α-cristobalite SiO<sub>2</sub>(101) slab bearing 4.9 single silanols (≡Si-OH) per square nanometer of surface, loss peak (mostly the O-H stretch of hydrogen-bonded OH bonded to Si) in the infrared difference spectrum (after less before, reacting groups only, field normal to the surface, 20 cm-1 line width) of the step O-Ru(C5H5)* + HCOOH → O-Ru(O2CH)* + CpH (earlier: RuCp2 binds at O-H and loses Cp as CpH), 1.6 nm² surface cell by r²SCAN+rVV10 (remark: not checked against measurements; the product may have lower forms) => infrared (IR) absorption intensity lost per simulation cell, as for one line of the same height 19 km/mol
(0001)-oriented β-Si<sub>3</sub>N<sub>4</sub> with 6.0 NH<sub>2</sub> and 6.0 NH surface species per nm², loss peak (mostly the scissor of NH2 bonded to Si) in the infrared difference spectrum (after less before, reacting groups only, field normal to the surface, 20 cm-1 line width) of the step N-H* + B2H6 → N-B2H5* + H2, 1.5 nm² surface cell by r²SCAN+rVV10 (remark: not checked against measurements; the product may have lower forms) => infrared (IR) absorption intensity lost per simulation cell, as for one line of the same height 30 km/mol